a-In–Ga–Zn–O with cation ratio In:Ga:Zn = 2:2:1, In atom (bonded to 6 O; 3.35 Å from the defect) at interstitial H (charge -1; as a hydroxyl; nearest metals Ga at 2.3 Å, Ga at 2.8 Å, In at 2.9 Å, Zn at 2.9 Å and In at 3.3 Å); DFT-r2SCAN (remark: not checked against measurements; a learned potential made the glass; metals trap two of the electrons, and in HSE06 such forms are almost never as stable as charge +1; includes a lasting rearrangement of the glass; without the cell's charged background, about 0.2 eV higher per unit of positive charge; with the core hole its sign may differ); initial-state In 1s core-level shift (CLS) from the mean In binding energy in the defect-free film: -0.25 eV; In 1s binding energy shift in the initial-state approximation, relative to the same atom without the defect: 0.07 eV
dried amorphous SiO2, with strained, exposed Si and 1.4 free OH per nm², reaction MoO2Cl2 → MoO2Cl2* (in which the surface's O-Si bond parts) at a full inhibitor layer of (dimethylamino)trimethylsilane (bound by SiMe3(NMe2) → SiC3H9* + C2H6N*; 0.7 per nm²), 1.45 nm² cell, gas at 10 Pa; transition-state theory on r2SCAN+rVV10 (remark: not checked against measurements; an unconfirmed saddle; one patch of a glass that a learned potential made; the product can fall back, so it assumes a further step that takes 1 s; the slab has a lower form; with estimated vibrations); log₁₀ of the net reaction rate per surface site (s⁻¹) at 250 °C, side reactions ignored: -0.4; log₁₀ of the net reaction rate per surface site (s⁻¹) at 400 °C, side reactions ignored: -1.5; log₁₀ of the net reaction rate per surface site (s⁻¹) at 550 °C, side reactions ignored: -3.6
amorphous InGaZnO4 of low density (5.24 g/cm³), In atom (bonded to 6 O; 3.08 Å from the defect) at interstitial H (charge -1; as H on metal; nearest metals Zn at 1.6 Å, Zn at 1.7 Å, Ga at 2.7 Å, Zn at 3.1 Å and In at 3.1 Å); HSE06 on r2SCAN geometries (remark: such values missed their lab check, which had only other elements; a learned potential made the glass; usually not the lowest form at this charge); ¹¹⁵In quadrupolar coupling constant C_Q: 108 MHz
N adatom on Al-terminated Al₃Ti(110); RPBE//rev-vdW-DF2 (remark: the same calculation in rev-vdW-DF2 missed its lab check); formation energy referenced to gas-phase NH₃ and H₂: -0.03 eV
the gas-phase reaction Si(CH3)3(OCH3) + cyclo[OSiH2OSiH2OSiH2OSiH2] → Si(CH3)3(OSiH2OSiH2OSiH2OSiH2OCH3), second reactant: a molecular model of a siloxane ring of four Si; surface modeled: silica; ωB97M-V//ωB97X-D3(BJ) (remark: not checked against measurements); enthalpy of reaction at 298 K: -30.4 kJ/mol; reaction free energy ΔG at 100 °C and 1 bar: 36.1 kJ/mol; reaction free energy ΔG at 200 °C and 1 bar: 54.5 kJ/mol; reaction free energy ΔG at 300 °C and 1 bar: 72.9 kJ/mol; reaction free energy ΔG at 400 °C and 1 bar: 91.1 kJ/mol
elementary step NH* + O* → OH* + N* on RuAl(100) with Al termination; r2SCAN+rVV10//rev-vdW-DF2 (remark: the same calculation in rev-vdW-DF2 missed its lab check; a lower minimum lies just before the saddle); ΔE‡ from the separately adsorbed reactants: 0.62 eV
tantalum mononitride (TaN) (P6̄m2, No. 187), free-standing (0001) nanofilm (thickness 0.72 nm), ordered array of 6.7 nitrogen adatoms per nm² on the upper face of 5 atomic layers ending in tantalum on both sides; PBEsol on rescaled r2SCAN geometries (remark: not checked against measurements); nitrogen adsorption energy ΔE_ads per adatom (referenced to ½ N₂, negative if favorable, without zero-point correction): -2.52 eV
rhombohedral molybdenum disulphide, ruthenium-for-molybdenum substitution (RuMo); DFT-HSE06; luminescence band width at 300 K for capture of an electron by the defect with charge +1: 0.25 eV
a-In–Ga–Zn–O with cation ratio In:Ga:Zn = 3:1:2, O atom (neighbours In at 2.08 Å (which has 5 O), In at 2.11 Å (4 O), In at 2.15 Å (5 O); 2.4 Å from the defect) at an O vacancy (charge 0; the missing O was bonded to 4 In; nearest metals In at 1.7 Å, In at 2.1 Å, In at 2.2 Å, In at 2.4 Å and Ga at 3.4 Å); HSE06 on r2SCAN geometries (remark: such values missed their lab check; a learned potential made the glass; includes a lasting rearrangement of the glass); ¹⁷O quadrupolar coupling constant C_Q: 4.54 MHz; EFG tensor asymmetry: 0.13
polar orthorhombic (Pca21) Hf₀.₅Zr₀.₅O₂ with Mg on 3.12% of the cation sites and compensating vacancies on 1.56% of the O sites, (111) film, -3% biaxial strain, Zr₁₆Hf₁₅MgO₆₃ SQS cell, homogeneous polarization switching via the tetragonal phase; r2SCAN+rVV10 (remark: this method missed its lab check; the tetragonal structure is no minimum here, so the path may pass by others; real films switch at far lower fields); Ec,int from the path's maximum slope, forward direction: 8.9 MV/cm; intrinsic coercive field for backward switching, from the steepest slope of the energy path: 7.0 MV/cm
Pd₂Al₃ (P3̄m1, No. 164), palladium on the aluminum site (PdAl), mult. 1, site sym. -3m.; PBEsol + dilute-defect thermodynamics (remark: not checked against measurements); effective formation energy at 300 °C in the stoichiometric crystal: 2.91 eV; effective defect formation energy E_f,eff from the local Arrhenius slope of concentration at 300 °C, off-stoichiometric with 0.2 at.% excess Al: 3.54 eV; effective defect formation energy E_f,eff from the local Arrhenius slope of concentration at 300 °C, off-stoichiometric with 0.2 at.% excess Pd: 2.14 eV
the gas-phase dissociative electron attachment e⁻ + InMePh → InMe⁻ + Ph; r2SCAN-D4//ωB97X-D3(BJ) (remark: not checked against measurements); thermochemical onset at 0 K: 1.18 eV
clean (111) surface of rhodium, F atom (in F3S; bonded to S; one of 3 alike) of reacted SF6 (split into F3S (on Rh) and 3 × F (on Rh)), coverage 1.01 × 10¹⁴ cm⁻²; r2SCAN+rVV10 (remark: other products may be lower); d(F–S): 1.59 Å; height z (z = 0 at the top heavy atom of the adsorbate-free surface): 3.0 Å
fragmentation of an isolated TiCl₃(NH₂) molecule into TiCl₃⁻ and NH₂ upon electron attachment; PBE0-D3(BJ)//ωB97X-D3(BJ) (remark: not checked against measurements); thermochemical onset at 0 K: 1.24 eV
non-crystalline Zr₂Al₂O₇, reaction Al-O + H2O → Al-OH + H-O of one molecule with one Al-O bond, one scissile bond of 1.79 Å chosen for a low-energy product, 4 O around the attacked Al, 2 Al and 1 Zr around the leaving O at 112° and 135° to the scissile bond; rev-vdW-DF2 on r2SCAN+rVV10 geometries (remark: the same calculation in r2SCAN+rVV10 missed its lab check on reaction energies; a learned potential made the glass; other bonds change too; the search is unsure in glasses with a metal; the molecule falls apart with no barrier; the attacked bond doesn't fully break); energy change on reaction, starting from the free gas and the gas-free glass (negative when favoured): -0.53 eV
methyl alcohol adsorbed on an uncovered palladium (111) surface, undissociated, 0.95 molecules/nm²; r2SCAN+rVV10; adsorption-induced deformation energy of the surface: 0.01 eV; adsorbate contribution to the deformation energy: 0.01 eV; interaction energy (E_int) of the distorted fragments, adsorbate and surface: -0.71 eV; non-local van der Waals contribution to the adsorption energy: -0.23 eV; zero-point vibrational energy difference upon adsorption: 0.03 eV; harmonic wavenumber of the highest-frequency adsorbate mode: 3714 cm-1
gas-to-solid reaction forming one TiSi₂(s) from TiBr₄(g) and 6 SiH₄(g), with 4 SiH₃Br(g) and 6 H₂(g) as by-products; rev-vdW-DF2 (remark: this method missed its lab check, putting depositions too far uphill); ΔE_elec of reaction: -0.13 eV; Gibbs free energy of reaction at 200 °C and 1 bar partial pressure of each gas: -1.83 eV; Gibbs free energy of reaction at 300 °C and 1 bar partial pressure of each gas: -2.15 eV; Gibbs free energy of reaction at 400 °C and 1 bar partial pressure of each gas: -2.49 eV
gas-phase dissociative electron attachment e⁻ + Ni(dmap)2 → Ni(dmap)⁻ + dmap, dmap: 1-dimethylamino-2-propoxo; r2SCAN-D4//ωB97X-D3(BJ) (remark: not checked against measurements; the double hybrid and the other functionals disagree; a ground state's spin is unsure); thermochemical onset at 0 K: 4.00 eV
hydroxylated wurtzite ZnO(0001) (5.6 bridging OH/nm²), reaction O-H* + SiMe3(NMe2) → O-SiMe3* + HNMe2 (SiMe3(NMe2) = (dimethylamino)trimethylsilane), surface cell area 1.08 nm², p = 10 Pa; transition-state theory on rev-vdW-DF2//r2SCAN+rVV10 (remark: this method missed its lab check on sticking probabilities; a lower path may exist; includes a rearrangement of the surface; the polar slab has an unscreened field; with estimated vibrations); log₁₀ of the net reaction rate per surface site (s⁻¹) at 150 °C, side reactions ignored: -5.3; log₁₀ of the net reaction rate per surface site (s⁻¹) at 250 °C, side reactions ignored: -5.0; log₁₀ of the net reaction rate per surface site (s⁻¹) at 350 °C, side reactions ignored: -4.7; log₁₀ of the net reaction rate per surface site (s⁻¹) at 450 °C, side reactions ignored: -4.5
hydroxylated monoclinic ZrO2(-111), with 4.5 bridging OH per nm², reaction Zr(NMe2)4 → Zr(NMe2)3* + NMe2* (Zr(NMe2)4 = tetrakis(dimethylamido)zirconium) at a full inhibitor layer of (dimethylamino)trimethylsilane (bound by SiMe3(NMe2) + H* → SiC3H9* + C2H7N; 3.0 per nm²), 1.33 nm² cell, gas at 10 Pa; transition-state theory on r2SCAN+rVV10 (remark: not checked against measurements; a higher saddle may lie on the way; from a constrained structure, not a true saddle; other bonds change too; with estimated vibrations); log₁₀ of the net reaction rate per surface site (s⁻¹) at 150 °C, side reactions ignored: -41.4; log₁₀ of the net reaction rate per surface site (s⁻¹) at 250 °C, side reactions ignored: -35.1; log₁₀ of the net reaction rate per surface site (s⁻¹) at 350 °C, side reactions ignored: -30.8
β-silicon nitride, aluminum-vacancy pair (AlSi–VN), charge -1, spin 1/2, on the N site with 3 Si at a mean 1.73 Å, about Cs symmetry, nucleus: N with 2 Si at 1.70 Å and 1 Al at 1.89 Å, 2.98 Å from the atom with the most spin; r2SCAN on HSE06 geometries; ¹⁴N NQCC: -1.95 MHz; local spin population from Voronoi analysis: 0.029 electrons
t-Hf₀.₅Zr₀.₅O₂ (100) slab in vacuum (P42/nmc, 8 cation layers), indexing basis (a, b, c) = (3.6, 3.6, 5.2) Å, interleaved Hf and Zr planes, 1×2 surface mesh, both faces bare; r2SCAN+rVV10 (remark: not checked against measurements); E_rel of the parent crystal (reference: bulk monoclinic P21/c): 94.5 meV per cation
gaseous TaO, name: tantalum monoxide; PBE0-D3(BJ)//ωB97X-D3(BJ) (remark: not checked against measurements); ionisation energy (vertical): 7.82 eV; adiabatic ionization energy (AIE): 7.80 eV
hydrolytic Si–N scission by the acid H₃O⁺(aq) in a Si(NH₂)₂F-NH₂ cluster representing silicon nitride, associative pathway, 3 additional explicit waters, etchant concentration 1 mol/L; r2SCAN-D4/SMD//B3LYP-D4 (remark: this method missed its lab check; the vibrations don't confirm a saddle); relative Gibbs energy of TS4 (Si-O bond forming, 25 °C, separated reactants = 0): -47.0 kJ/mol